Simulation summary

La2CaSnO6 (R-3), Sb substituting for Sn, 1 in 4 by PBE → substitutional energy 1.82 eV
SnTaS₂Se₂ (Pm), Cl replacing S (Cl_S) (next to 2 Sn and 1 Ta), on 1 of 8 sublattice sites by optB88-vdW (remark: doubtful: it includes the strain energy of another functional's geometry) → substitutional energy -1.09 eV